Formula & System & Method & Remark & log10 θeq of the intact molecule at 250 °C, neglecting reactions \\
\hline
OH-terminated amorphous SiO2 (4.1 OH nm⁻²) & bis(tert-butylimido)bis(dimethylamido)molybdenum adsorbed on a full inhibitor layer of (dimethylamino)trimethylsilane (bound by SiMe3(NMe2) + H* → SiC3H9* + C2H7N; 2.8 per nm²), at a gas pressure of 10 Pa, in a 1.45 nm² simulation cell & transition-state theory on ωB97M-V//r2SCAN+rVV10 & not checked against measurements; one patch of a glass that a learned potential made; the slab has a lower form; with estimated vibrations & -8.7 \\